First-principles data

Se3SiYb4 [Pmmm, No. 47]; DFT-r2SCAN; ρ: 8.034 g cm⁻³; nearest-neighbor distance averaged over all atoms: 2.895 angstrom